Calculated properties

| compound | space group | case | functional | remark | average DOS within approximately ±0.4 eV of the Fermi level [states/eV per atom] |
|---|---|---|---|---|---|
| Pd2CuSn | Pmmm | Au substituting for Pd (site 3 of 5), 12.5% Au | LDA | - | 0.447 |
| monoclinic Bi3Sb3Te8 | C2/m | - | WC | - | 0.386 |
| Hf3TaS7Se | P3m1 | - | r2SCAN | doubtful | 0.211 |
| 1T-PtSe2 | P-3m1 | Mg substituting for Pt, 11.1% Mg | rVV10 | - | 0.333 |